formula; space group; functional; atomic volume [A^3/atom]
Hf2Rh3Y; P4/mmm, no. 123; LDA; 17.4